ordered In0.5Al0.5P (P-4m2, no. 115), palladium-for-indium substitution
functional: DD-RSH-CAM
nearest-neighbour distance dNN of Pd (neighbour: P), charge -2: 2.37 Å
off-center distance of the Pd dopant, charge state -2: 0.05 Å

rutile SnO2, indium-for-tin substitution, charge 0, spin 1/2, about Cs symmetry, nucleus: Sn with 6 O at 2.06 to 2.08 Å, 3.69 Å from the atom with the most spin
functional: hybrid DFT (HSE06)
N↑ − N↓ in the atom's Voronoi cell: 0.000 electrons

monoclinic ZrO2, complex formed by a lanthanum-for-zirconium substitution and the oxygen vacancy, charge 0, spin 1/2, on the O site with 3 Zr at a mean 2.09 Å, about C1 symmetry, nucleus: O with 3 Zr at 2.09 to 2.16 Å and 1 La at 3.13 Å, 4.63 Å from the atom with the most spin
functional: DD-PBE0 on HSE06 geometries
¹⁷O A_iso: -5.63 MHz
electron–nuclear dipolar coupling constant T for ¹⁷O (A∥ = A_iso + 2T): -2.09 MHz
quadrupolar coupling constant χ of oxygen-17: -1.17 MHz
N↑ − N↓ in the atom's Voronoi cell: 0.035 electrons

hexagonal La2O3 (P-3m1), Ge on La's site next to Ge on La's site, charge -1, spin 1/2, about C1 symmetry, nucleus: Ge with 3 O at 1.93 to 1.97 Å, part of the defect, 4.18 Å from the atom with the most spin
functional: PBEsol on HSE06 geometries
remark: this charge is never the stable one; the isotropic part lacks core polarization
isotropic component of the germanium-73 hyperfine tensor: -1.00 MHz
⁷³Ge dipolar hyperfine constant T (A∥ = a_iso + 2T): -0.04 MHz

a-Ga-Zn-O (cation ratio Ga:Zn = 1:1), 12 O atoms (those within 4 Å of the defect) at an O vacancy (charge 0; the missing O was bonded to 3 Ga; nearest metals Ga at 1.6 Å, Ga at 1.7 Å, Ga at 2.4 Å, Zn at 3.0 Å and Zn at 3.4 Å)
functional: DFT (r2SCAN)
remark: not checked against measurements; a learned potential made the glass
mean O 1s binding energy shift in the initial-state approximation, relative to the same atoms without the defect: 0.05 eV

bare wurtzite ZnO(10-10), ordered monolayer of the phosphonic acid C11H25O4P (R-PO(OH)2 → RPO3H* + H*, R = 11-hydroxyundecyl, H* on a surface anion), grafting density 2.98 molecules/nm², 1 per simulation cell
functional: BEEF-vdW on rev-vdW-DF2 geometries
remark: this kind of calculation missed its lab check; such changes were mostly too negative
WF shift vs. uncoated substrate (flat-band vacuum-level step): -1.14 eV

amorphous multicomponent oxide with In, Ga and Zn cations in a mole ratio of 2:3:1, Ga atom (bonded to 4 O; 2.77 Å from the defect) at interstitial H (charge -1; as H on metal; nearest metals Ga at 1.7 Å, In at 1.9 Å, Ga at 2.8 Å, Ga at 3.0 Å and Ga at 3.0 Å)
functional: HSE06 on r2SCAN geometries
remark: such values missed their lab check; a learned potential made the glass; usually not the lowest form at this charge
⁷¹Ga NMR quadrupolar coupling parameter C_Q: -12.1 MHz

clean monoclinic HfO2(001) surface, surface O atom (bonded to Hf, and to O of the adsorbate; 0.1 Å below the adsorbate-free surface's top heavy atom) beside intact adsorbed RuO4, adsorbed at an areal density of 0.95/nm²
functional: r2SCAN on r2SCAN+rVV10 geometries
remark: the surface is metastable, as it has a lower form; a bond of the surface opens; less sure, as electrons probably drifted into a level that the hole pulls down
Q_Bader of O (final state, incl. core-hole charge): -0.35 e

amorphous multicomponent oxide with In, Ga and Zn cations in a mole ratio of 1:4:1, O atom (bonded to 3 Ga; 3.93 Å from the defect) at interstitial H (charge -1; as a hydroxyl; nearest metals Ga at 2.5 Å, Zn at 2.5 Å, Ga at 2.5 Å, Ga at 2.5 Å and Ga at 2.7 Å)
functional: DFT (r2SCAN)
remark: such values missed their lab check; a learned potential made the glass; metals trap two of the electrons, and in HSE06 such forms are almost never as stable as charge +1; includes a lasting rearrangement of the glass
C_Q(¹⁷O): 5.24 MHz
asymmetry ηQ of the quadrupole coupling tensor: 0.37

homogeneous gas reaction of MoBr4 with N2O yielding MoOBr4 and N2 by transfer of an oxygen atom
functional: transition-state theory with Eckart tunneling on PW6B95-D3(BJ)//ωB97X-D3(BJ)
remark: the same calculation in ωB97M-V missed its lab check on rates; spin-contaminated; needs a change of spin, so may be far slower; a path in another spin may be far faster; a far lower saddle may exist
log10 of the singlet-channel high-pressure limiting rate coefficient in cm³ molecule⁻¹ s⁻¹ at 100 °C: -32.2
log10 of the singlet-channel high-pressure limiting rate coefficient in cm³ molecule⁻¹ s⁻¹ at 200 °C: -28.2
log10 of the singlet-channel high-pressure limiting rate coefficient in cm³ molecule⁻¹ s⁻¹ at 300 °C: -25.6
log10 of the singlet-channel high-pressure limiting rate coefficient in cm³ molecule⁻¹ s⁻¹ at 400 °C: -23.6

C_Si–H complex near the interface between SiO2 and the polar faces of 4H-SiC, at a depth of 1.4 Å in 4H-SiC, measured from interface 2 between its C face (000-1) and SiO2
functional: hybrid DFT (HSE06)
remark: one site in one model; not checked against measurements
passivation reaction energy referenced to H2 molecules, with the Fermi level at midgap of 4H-SiC (negative = exothermic): 0.51 eV

InAs, manganese-for-indium substitution, RTA at 300 K, q = -1, S = 5/2, n_def = 1×10²⁰ cm⁻³, without phonon–carrier scattering
functional: HSE06 (partly with r2SCAN force constants) + T-matrix and Boltzmann transport
remark: the same calculation in r2SCAN missed its lab check on dopants that give free carriers; the defect's scattering is probably a little low; leaves out scattering by the defect's spin or reorientation; the change in the bonds probably reaches beyond the atoms calculated
frequency below which phonons carry 50% of the heat: 1.0 THz
phonon mean free path (MFP) at which cumulative κ reaches 50% of the total: 430 nm

bare Ir(111), ordered monolayer of the sulfonic acid C8H18O3S (R-SO3H → RSO3* + ½ H2, R = octyl), 5.24 molecules per nm², 1 per cell
functional: BEEF-vdW on rev-vdW-DF2 geometries
remark: not checked against measurements; a thicker slab probably binds a little more strongly
energy change per molecule on reaction of the gas with the uncoated surface (negative if energy is released): -0.65 eV

Rh_PtV_Se defect pair in a free-standing 1T-PtSe2 monolayer
functional: rev-vdW-DF2
remark: depends on the cell's size; not checked against measurements
association energy (energy cost of separating the pair) for neutral defects: 0.40 eV

a-Ga-Zn-O (cation ratio Ga:Zn = 1:2), Zn atom (bonded to 5 O; 3.58 Å from the defect) at an O vacancy (charge +2; the missing O was bonded to 1 Ga and 2 Zn; nearest metals Zn at 1.8 Å, Ga at 1.9 Å, Zn at 2.2 Å, Ga at 3.1 Å and Zn at 3.4 Å)
functional: HSE06 on r2SCAN geometries
remark: such values missed their lab check; a learned potential made the glass; includes a lasting rearrangement of the glass
⁶⁷Zn quadrupolar coupling constant C_Q: 11.7 MHz

(111) surface of CaF2, ligand transfer F* + BCl3 → Cl* + BFCl2, which hands Cl to a top Ca atom (originally bonded to 7 F), cell area 1.52 nm²
functional: r2SCAN+rVV10
remark: not checked against measurements
energy of the deepest well located, relative to the separated reactants: -2.14 eV
reaction energy from the deepest bound state found to the separated products: 1.35 eV

α-cristobalite SiO2(101) with a single-silanol density of 4.9 nm⁻², band of the bend of OH bonded to Hf and Si (one mode per cell) at the reacting site after the step O-HfBr3* + H2S → O-HfBr2(SH)* + HBr (earlier: HfBr4 binds at O-H and loses Br as HBr), simulation cell of 1.6 nm²
functional: DFT (PBEsol)
remark: such values missed their lab check in r2SCAN+rVV10; the product may have lower forms
harm. freq.: 1093 1/cm

Si dangling bond back-bonded to two Si and one O near the SiO2/Si(001) interface, 1.2 Å into the Si from interface 1, total charge 0, reaction: Si-H + NH3 → Si-NH2 + H2
functional: r2SCAN+rVV10 + transition-state theory with a kT/h prefactor
remark: one path at one site in one model; not checked against measurements
common logarithm of the forward rate coefficient in s⁻¹, with zero-point correction, at 125 °C: 4.9
common logarithm of the forward rate coefficient in s⁻¹, with zero-point correction, at 400 °C: 8.4
log10(k_reverse [s⁻¹]) at 125 °C, incl. ZPE: 1.2
log10(k_reverse [s⁻¹]) at 400 °C, incl. ZPE: 6.2

the reaction MoI* + H* → Mo* + HI* on Si-terminated Mo5Si3(110)
functional: r2SCAN+rVV10//rev-vdW-DF2
remark: the same calculation in rev-vdW-DF2 missed its lab check; the path's real top is probably higher; only an estimate, as no saddle converged
activation energy relative to the separately adsorbed reactants: 3.00 eV

ordered Mg0.75Cd0.25Te (P-43m, no. 215), erbium-for-cadmium substitution, alloy with ordered site occupancies
functional: DD-RSH-CAM
remark: this method missed its lab check
maximum stable charge state: 1 e
lowest stable charge state q: -1 e

the aqueous equilibrium [TaO(OH)3(H2O)2] + C5H9NO2 ⇌ [Ta(C5H9NO2)(OH)5] + H2O, ligand, in any protonation state: L-prolinate
functional: PBE0-D3(BJ)/SMD//B3LYP-D4 with 12 explicit outer waters
remark: not checked against measurements, and ωB97M-V/SMD's mean absolute error on binding constants is 2.5 log units
base-10 logarithm of the equilibrium constant at 25 °C: -0.2

ZnEt2 adsorbed on bare Ag(111), intact molecule, surface coverage 0.87 nm^-2
functional: r2SCAN+rVV10
remark: this method missed its lab check
adsorption energy (negative if bound): -0.99 eV

uncovered (111) face of CoSi2 with a terminal silicon–cobalt–silicon trilayer, Hf atom (bonded to 3 N and C, and to 3 Co and Si of the surface) of intact adsorbed HfCp(NMe2)3, adsorbed at an areal density of 0.91/nm²
functional: PBEsol ΔSCF on r2SCAN+rVV10 geometries
remark: its lab check passed, but had no case like this; partly dissociated, with a bond stretched by over 18%; its calibration, in a metal, may not carry over; less sure for a transition metal in a compound
binding energy of the Hf 4f7/2 photoemission line (zero at the Fermi level, calibrated using one measured line): 15.73 eV

3C-SiC (F-43m, no. 216), zinc-for-silicon substitution, spin-polarized, total moment 1 μB at charge state -1 and 0 μB at charge state -2
functional: HISS + one-dimensional multiphonon theory with HSE06 coupling
remark: from an extrapolated curve; other routes probably dominate; such values missed their lab check badly, and real capture can be far faster
hole capture cross section by direct multiphonon emission at 300 K for the defect in charge state -2: 1.1e-18 cm²